With rev-vdW-DF2//r²SCAN+rVV10, we obtain for the reaction O-Sn(iPr)(NMe2)2* + H2O → O-Sn(iPr)(NMe2)(OH)* + HNMe2 (co-reactant's ligand exchange; following O-H* + Sn(iPr)(NMe2)3 → O-Sn(iPr)(NMe2)2* + HNMe2; the grafted Sn is bonded to one O of the surface) on hydroxylated rutile-SnO$_2$(110) carrying 4.7 terminal OH nm⁻² and 4.7 bridging OH nm⁻² (1.29 nm² cell) (remark: not checked against measurements; other bonds change too; sensitive to the slab's thickness) an E$_{rxn}$ (separated products vs. separated reactants) of -0.28 eV, a pre-desorption reaction energy, from separated reactants to adsorbed products of -0.91 eV and an energy needed to release the adsorbed product into the gas phase of 0.63 eV.
With r²SCAN+rVV10//rev-vdW-DF2, we obtain for the reaction Si2H6* + F* → SiH3SiH2* + HF* on Si-terminated tetragonal MoSi2(112) precovered with 14.5 F per nm² (1.24 nm² cell) (remark: the same calculation in rev-vdW-DF2 missed its lab check on clean surfaces' barriers; the surface itself rearranges; the layer rearranges into a lower form than its reference; the layer has a lower arrangement that the search missed; the barrier may be too high, as the path starts above the reactants' lowest state; the layer rearranges into a higher form than its reference, and a lower one may exist; may include a further rebuilding of the surface) a barrier height from the separately adsorbed reactants of 2.90 eV.
With HSE06 on r²SCAN geometries, we obtain for GaSb [F-43m] (in tension along [221], other stresses relaxed) (remark: on a coarse k-mesh that may miss the band edges) an energy gap E$_g$ at the strain of maximum r2SCAN stress of 0.00 eV.
With r2SCAN, we obtain for a Ca–H defect pair (Ca$_{\mathrm{Y}}$–H$_{\mathrm{i}}$) in cubic yttrium sesquioxide [Ia$\bar{3}$] (charge 0, C1 symmetry, atom: the defect's H, with 1 O, 2 Y and 1 Ca as neighbours) an on-site force constant along the stiffest axis (all other atoms fixed) of 41.0 eV/Å², an on-site IFC (intermediate axis, other atoms fixed) of 3.13 eV/Å², a self-force constant along the softest principal axis with the rest of the lattice frozen of 1.97 eV/Å² and a harmonic zero-point energy difference (H minus D) of 88 meV.
With r2SCAN, we obtain for a C–N defect pair (C$_{\mathrm{O}}$–N$_{\mathrm{O}}$) in ferroelectric orthorhombic hafnium(IV) oxide (charge +3, at a 3-fold site of O, C1 symmetry, local vibrational mode: the 2nd highest of 2) (remark: its lab check passed, but had no case like this; the structure may be metastable in r2SCAN) a vibrational frequency in the harmonic approximation of 863 cm-1, a harmonic vibrational frequency with the defect's ¹⁴N replaced by ¹⁵N of 851 cm-1, a harmonic frequency with ¹³C substituted for ¹²C at the defect C atom of 853 cm-1 and a harmonic LVM frequency with one ¹⁶O located 1.45 Å from the defect C replaced by ¹⁸O of 859 cm-1.
Calculations on the gas-phase dissociative electron attachment e⁻ + La(NH2)(OiPr)2 → La(NH2)(OiPr) + OiPr⁻ with r²SCAN-D4//ωB97X-D3(BJ) (remark: not checked against measurements) yield a thermochemical reaction threshold ΔE(0 K) of 2.84 eV.
Calculations on interstitial K (K$_{\mathrm{i}}$) in rock salt lead monosulfide (in the growth that favours it most, with chemical potentials relative to the elements of -1.47 eV for K) with r²SCAN+rVV10 with HSE06 band edges (remark: a lower state may be missing; not checked against measurements) yield a formation energy at the VBM for charge state +1 of 1.74 eV and a formation energy ΔE$_f$ with the Fermi level at the center of the bandgap of 2.14 eV.
Calculations on gaseous WClF4 with ωB97X-D3(BJ) yield an electric dipole magnitude of 0.03 D.
Calculations on migration of the C interstitial in trigonal Ta$_2$N (tantalum heminitride) [P$\bar{3}$1m] (at rest C takes a site of N and pushes that atom out, in the slowest direction, along [001]) with r²SCAN+rVV10 + harmonic transition-state theory on rescaled r²SCAN geometries and vibrations (remark: not checked against measurements; the lowest interstitial has a host atom off its site, which may take a high barrier to reach; in the undisturbed crystal it would dissolve less, bind to vacancies more strongly and perhaps move faster; reaching this path from the most stable site may cost more) yield a log10 diffusivity (m²/s, T = 100 °C) of -57.2, a log10 diffusivity (m²/s, T = 400 °C) of -34.4, a log10 diffusivity (m²/s, T = 800 °C) of -23.9, an Arrhenius activation energy E$_a$ of diffusion at 400 °C of 3.78 eV and a common logarithm of the diffusion frequency factor D₀ in m²/s at 400 °C of -6.1.
Calculations on the SiF$_3$(CH$_2$SiH$_3$) + H$_2$O$_2$ reaction yielding SiF$_3$(OCH$_2$SiH$_3$) + H$_2$O in water (undissociated molecules at 1 mol/L in pure water, no explicit solvent) with ωB97M-V/SMD//B3LYP-D4 (remark: checked against only a few measurements) yield a Gibbs free energy change for the reaction at 25 °C of -290.3 kJ/mol and an electronic reaction energy of -305.4 kJ/mol.
Calculations on an O atom (bonded to 2 In and 2 Zn; 3.15 Å from the defect) at interstitial H (charge -1; as H on metal; nearest metals In at 1.8 Å, In at 2.0 Å, Ga at 3.2 Å, Zn at 3.3 Å and Ga at 3.5 Å) in amorphous In-Ga-Zn oxide (In:Ga:Zn = 3:1:1) with LAK on r²SCAN geometries (remark: such values missed their lab check; a learned potential made the glass; usually not the lowest form at this charge) yield a C_Q(¹⁷O) of 2.51 MHz.
Calculations on an ordered monolayer of the amine C4H11N (R-NH2 → RNH2*, R = butyl) on bare β-Mo2N(001) (5.54 molecules per nm², 1 per cell) with rev-vdW-DF2 (remark: this kind of calculation missed its lab check; r2SCAN+rVV10's magnetism here may be an artefact) yield a d$_{SAM}$ (top uncoated-surface atom to top adsorbate atom, excl. H) of 6.7 Å.